DFT results

Q: What does r2SCAN with spin–orbit coupling give for n-type carriers in NaAlP2S6 (space group Fdd2, No. 43)?
A: The Seebeck coefficient S at T = 600 K and doping concentration 1e+18 cm⁻³ is -616 uV/K, the Seebeck coefficient S at T = 600 K and doping concentration 1e+19 cm⁻³ is -418 uV/K, the Seebeck coefficient S at T = 600 K and doping concentration 1e+20 cm⁻³ is -225 uV/K and the Seebeck coefficient S at T = 600 K and doping concentration 1e+21 cm⁻³ is -61 uV/K.

Task: estimate the r2SCAN with spin–orbit coupling result for n-type carriers in Ca3Pb (space group Pm-3m, No. 221) (remark: The undoped crystal's own electrons and holes change the coefficient by 10 μV/K or more up to 10²⁰ per cm³ at 300 K, up to 10²⁰ at 600 K and up to 10²⁰ at 900 K, and the second set's often at heavier doping and lower temperature too. Those values hang on the overlap, and on giving electrons and holes the same relaxation time. r2SCAN can close a real gap. HSE06 gives these bands no gap).
Answer: Seebeck coefficient S at T = 600 K and doping concentration 1e+18 cm⁻³ -23 uV/K, Seebeck coefficient S at T = 600 K and doping concentration 1e+19 cm⁻³ -24 uV/K, Seebeck coefficient S at T = 600 K and doping concentration 1e+20 cm⁻³ -33 uV/K and Seebeck coefficient S at T = 600 K and doping concentration 1e+21 cm⁻³ -41 uV/K

Q: What does HSE06 with spin–orbit coupling give for p-type conduction in Pb4Zr3TiO12 (space group Cm, No. 8)?
A: The Seebeck coefficient S at T = 600 K and doping concentration 1e+18 cm⁻³ is 657 uV/K, the Seebeck coefficient S at T = 600 K and doping concentration 1e+19 cm⁻³ is 459 uV/K, the Seebeck coefficient S at T = 600 K and doping concentration 1e+20 cm⁻³ is 267 uV/K and the Seebeck coefficient S at T = 600 K and doping concentration 1e+21 cm⁻³ is 112 uV/K.

Q: What does r2SCAN with spin–orbit coupling give for p-type conduction in GaRhS3 (space group Pnma, No. 62)?
A: The Seebeck coefficient S at T = 600 K and doping concentration 1e+18 cm⁻³ is 731 uV/K, the Seebeck coefficient S at T = 600 K and doping concentration 1e+19 cm⁻³ is 533 uV/K, the Seebeck coefficient S at T = 600 K and doping concentration 1e+20 cm⁻³ is 338 uV/K and the Seebeck coefficient S at T = 600 K and doping concentration 1e+21 cm⁻³ is 160 uV/K.

Q: What does HSE06 with spin–orbit coupling give for electrons in Sr4SbNTe (space group Cmcm)?
A: The Seebeck coefficient S at T = 600 K and doping concentration 1e+18 cm⁻³ is -452 uV/K, the Seebeck coefficient S at T = 600 K and doping concentration 1e+19 cm⁻³ is -259 uV/K and the Seebeck coefficient S at T = 600 K and doping concentration 1e+20 cm⁻³ is -98 uV/K.

Q: What does r2SCAN with spin–orbit coupling give for n-type carriers in SrYAgTe2S (space group Cmcm, No. 63) (remark: The undoped crystal's own electrons and holes change the coefficient by 10 μV/K or more up to 10¹⁸ per cm³ at 900 K, and the second set's often at heavier doping and lower temperature too. Those values hang on the gap, and on giving electrons and holes the same relaxation time. r2SCAN usually makes a gap too narrow. HSE06 gives these bands a gap of 1.39 eV)?
A: The Seebeck coefficient S at T = 600 K and doping concentration 1e+18 cm⁻³ is -517 uV/K, the Seebeck coefficient S at T = 600 K and doping concentration 1e+19 cm⁻³ is -322 uV/K, the Seebeck coefficient S at T = 600 K and doping concentration 1e+20 cm⁻³ is -147 uV/K and the Seebeck coefficient S at T = 600 K and doping concentration 1e+21 cm⁻³ is -51 uV/K.

Task: estimate the HSE06 with spin–orbit coupling result for n-type carriers in Sr2YSbO6 (space group P2_1/c, No. 14).
Answer: Seebeck coefficient S at T = 600 K and doping concentration 1e+18 cm⁻³ -481 uV/K, Seebeck coefficient S at T = 600 K and doping concentration 1e+19 cm⁻³ -287 uV/K, Seebeck coefficient S at T = 600 K and doping concentration 1e+20 cm⁻³ -133 uV/K and Seebeck coefficient S at T = 600 K and doping concentration 1e+21 cm⁻³ -74 uV/K

Q: What does r2SCAN with spin–orbit coupling give for n-type carriers in Ag2TiTeO6 (space group R3, No. 146)?
A: The Seebeck coefficient S at T = 600 K and doping concentration 1e+18 cm⁻³ is -520 uV/K, the Seebeck coefficient S at T = 600 K and doping concentration 1e+19 cm⁻³ is -325 uV/K, the Seebeck coefficient S at T = 600 K and doping concentration 1e+20 cm⁻³ is -157 uV/K and the Seebeck coefficient S at T = 600 K and doping concentration 1e+21 cm⁻³ is -46 uV/K.

Task: estimate the r2SCAN with spin–orbit coupling result for n-type carriers in TaP (space group I4_1md, No. 109) (remark: The undoped crystal's own electrons and holes change the coefficient by 10 μV/K or more up to 10²⁰ per cm³ at 300 K, up to 10²⁰ at 600 K and up to 10²¹ at 900 K, and the second set's often at heavier doping and lower temperature too. Those values hang on the overlap, and on giving electrons and holes the same relaxation time. r2SCAN can close a real gap. HSE06 gives these bands no gap).
Answer: Seebeck coefficient S at T = 600 K and doping concentration 1e+18 cm⁻³ -20 uV/K, Seebeck coefficient S at T = 600 K and doping concentration 1e+19 cm⁻³ -25 uV/K, Seebeck coefficient S at T = 600 K and doping concentration 1e+20 cm⁻³ -65 uV/K and Seebeck coefficient S at T = 600 K and doping concentration 1e+21 cm⁻³ -96 uV/K

Q: What does HSE06 with spin–orbit coupling give for n-type carriers in BaMgSnSb2 (space group Cmc2_1, No. 36)?
A: The Seebeck coefficient S at T = 600 K and doping concentration 1e+18 cm⁻³ is -8 uV/K, the Seebeck coefficient S at T = 600 K and doping concentration 1e+19 cm⁻³ is -9 uV/K, the Seebeck coefficient S at T = 600 K and doping concentration 1e+20 cm⁻³ is -12 uV/K and the Seebeck coefficient S at T = 600 K and doping concentration 1e+21 cm⁻³ is -26 uV/K.

Task: estimate the HSE06 with spin–orbit coupling result for holes in BaSi2P2 (space group P42mc).
Answer: Seebeck coefficient S at T = 600 K and doping concentration 1e+18 cm⁻³ 437 uV/K, Seebeck coefficient S at T = 600 K and doping concentration 1e+19 cm⁻³ 245 uV/K and Seebeck coefficient S at T = 600 K and doping concentration 1e+20 cm⁻³ 93 uV/K

Q: What does HSE06 with spin–orbit coupling give for p-type conduction in CuGa(SO4)2 (space group C2/m, No. 12) (remark: The holes are so heavy that they may hop rather than move in bands, which the calculation assumes)?
A: The Seebeck coefficient S at T = 600 K and doping concentration 1e+18 cm⁻³ is 819 uV/K, the Seebeck coefficient S at T = 600 K and doping concentration 1e+19 cm⁻³ is 621 uV/K, the Seebeck coefficient S at T = 600 K and doping concentration 1e+20 cm⁻³ is 422 uV/K and the Seebeck coefficient S at T = 600 K and doping concentration 1e+21 cm⁻³ is 219 uV/K.

Task: estimate the HSE06 with spin–orbit coupling result for p-type conduction in ordered W0.875Mo0.125Se2 (space group P-6m2, No. 187).
Answer: Seebeck coefficient S at T = 600 K and doping concentration 1e+18 cm⁻³ 603 uV/K, Seebeck coefficient S at T = 600 K and doping concentration 1e+19 cm⁻³ 406 uV/K, Seebeck coefficient S at T = 600 K and doping concentration 1e+20 cm⁻³ 216 uV/K and Seebeck coefficient S at T = 600 K and doping concentration 1e+21 cm⁻³ 67 uV/K

Q: What does HSE06 with spin–orbit coupling give for p-type conduction in SrY2Si3O10 (space group P-1, No. 2) (remark: The holes are so heavy that they may hop rather than move in bands, which the calculation assumes)?
A: The Seebeck coefficient S at T = 600 K and doping concentration 1e+18 cm⁻³ is 778 uV/K, the Seebeck coefficient S at T = 600 K and doping concentration 1e+19 cm⁻³ is 580 uV/K, the Seebeck coefficient S at T = 600 K and doping concentration 1e+20 cm⁻³ is 382 uV/K and the Seebeck coefficient S at T = 600 K and doping concentration 1e+21 cm⁻³ is 186 uV/K.

Task: estimate the HSE06 with spin–orbit coupling result for electrons in monticellite (CaMgSiO4) (space group Pnma).
Answer: Seebeck coefficient S at T = 600 K and doping concentration 1e+18 cm⁻³ -483 uV/K, Seebeck coefficient S at T = 600 K and doping concentration 1e+19 cm⁻³ -288 uV/K and Seebeck coefficient S at T = 600 K and doping concentration 1e+20 cm⁻³ -117 uV/K

Q: What does HSE06 with spin–orbit coupling give for n-type carriers in parakeldyshite (Na2ZrSi2O7)?
A: The Seebeck coefficient S at T = 600 K and doping concentration 1e+18 cm⁻³ is -531 uV/K, the Seebeck coefficient S at T = 600 K and doping concentration 1e+19 cm⁻³ is -335 uV/K, the Seebeck coefficient S at T = 600 K and doping concentration 1e+20 cm⁻³ is -156 uV/K and the Seebeck coefficient S at T = 600 K and doping concentration 1e+21 cm⁻³ is -41 uV/K.